Calculated properties

At the DFT-PBEsol level, ZrSi2C3 (space group P3m1) shows a formation energy from the elements of -0.1 eV/atom.
According to DFT-PBEsol, LiRuO₃ (space group #11) has a formation energy from the elements of -1.3 eV/atom.
According to DFT-r2SCAN, CsSrP (space group #129) has a lowest q = 0 optical phonon frequency ν_opt (minus sign if imaginary) of 33.40 1/cm.
At the DFT-r2SCAN level, Ca2CdO3 (space group Immm) shows a formation energy from the elements of -2.6 eV/atom.
At the DFT-PBEsol level, LaInO₃ (space group #74) (remark: without LO-TO splitting) shows a highest-frequency Γ mode without LO–TO splitting of 625 1/cm.
According to SevenNet-l3i5 (machine-learned potential), Hf₂NbNi₆Ga₃ (space group #71) has a formation energy from the elements of -0.5 eV/atom.
According to HISS, KCaYF₆ (space group #174) has a lowest q = 0 optical phonon frequency ν_opt (minus sign if imaginary) of 59.15 1/cm.
According to r2SCANh, YMoN₃ (space group #11) has a theoretical electronic band gap of 2.2 eV.
According to HSE06+D3(BJ), Sc₂S₂BrI (space group #25) has a bulk modulus of 31 GPa.
According to DFT-PBEsol, Li2InGaTe4 (space group I-4) has a bulk modulus of 28 GPa.
At the r2SCAN+D3(BJ) level, BeHg₄Se₅ (space group #82) (biaxial ε∥ = -1%, (001) plane) (remark: doubtful: the gap is so narrow that the bands may be crossed or inverted) shows a theoretical electronic band gap of 0.1 eV.
At the DFT-PBEsol level, AgMgBi (space group #216) (under 3 GPa) shows an average volume per atom of 23 Å³ per atom.
At the r2SCAN+rVV10 level, Cd2Hg2Se3Te (space group P3m1) shows a formation energy from the elements of -0.4 eV/atom.
At the DFT-r2SCAN level, Zn₂CdSe₃ (space group #36) shows a crystal density of 5.400 g/cm^3, a ⟨dNN⟩ of 2.488 Å, an a-axis lattice constant of 12.33 Å, a b-axis lattice constant of 7.124 Å, a c of 6.721 Å and an average bond length from Cd to its 4 closest atoms of 2.654 Å.
At the DFT (LDA) level, C15 TiCo₂ (space group #227) (biaxial ε∥ = +3%, (110) plane) shows a N(E) within ~0.2 eV of EF of 1.498 states/eV per atom, a strain energy of 27.83 meV/atom and a mean in-plane stress σ∥ (positive = tensile) of 12.13 GPa.
According to BEEF-vdW, LiMgPdSn-type MnFeCoSi has a theoretical electronic band gap of 0.0 eV.
According to DFT-PBEsol, Ge₇Si₅C₂ (space group #160) has an average volume per atom of 19 Å³ per atom.
According to DFT-r2SCAN, PbSe₂ (space group #205) (biaxially strained by +2.4% in the (111) plane, cell otherwise fixed) has a strain energy of 9.235 meV/atom and a mean in-plane stress σ∥ (positive = tensile) of 1.862 GPa.
Measurements on BP (F-43m) find a static permittivity of 11 (zincblende, 300 K). According to r2SCAN+D3(BJ)-ATM, zinc blende BP has a total (electronic + ionic) dielectric constant of 9.
At the DFT-PBEsol level, CaYPt₂ (space group #123) shows an electrical resistivity at 300 K of 7 μΩ cm.
At the B3PW91 level, B₆NP₅ (space group #25) shows a theoretical electronic band gap of 2.2 eV.
At the r2SCAN+SOC level, Ca₂HfSe₄ (space group #139) shows a theoretical electronic band gap of 0.2 eV.
In the lab, unstrained AgAlO2 (β, cristobalite type) shows a band gap of 2.95 eV. According to mBJ, AgAlO2 (space group P63/mmc) (+2.25% uniaxial strain along [1-100], other dimensions held) has a theoretical electronic band gap of 2.3 eV.
According to DFT-PBEsol, Sc₂ZrCu₃ (space group #123) (remark: without LO-TO splitting) has a highest-frequency Γ mode without LO–TO splitting of 229 1/cm.
According to DFT (LDA), ScGaN₂ (space group #26) has an average volume per atom of 12 Å³ per atom.
According to DFT (LDA), LaAuO₃ (space group #167) (keeping the LaCuO₃ lattice) has a theoretical electronic band gap of 0.0 eV.
According to AM05, Sr₃CaS₂O₂ (space group #65) (remark: doubtful: the cell and its end members may not have kept one structure) has an enthalpy of mixing ΔH_mix from the Cmmm end members Sr₃CaO₄ and Sr₃CaS₄ of 256.7 meV/atom.
At the OFR2 level, CsKPbF6 (space group P3m1) shows an average volume per atom of 18 Å³ per atom.
According to DFT-PBEsol, GaAl6N3P4 (space group R3m) has an average volume per atom of 16 Å³ per atom.
According to DFT-PBEsol, KHCl₂ (space group #166) (remark: without LO-TO splitting) has a highest-frequency Γ mode without LO–TO splitting of 991 1/cm.
According to B1WC, NaLiSrSiO4 (space group I-4) (-3% biaxial strain in the (001) plane) has a theoretical electronic band gap of 6.2 eV.
According to DFT-r2SCAN, ZrAuGa₂ (space group #123) has a formation energy from the elements of -0.6 eV/atom.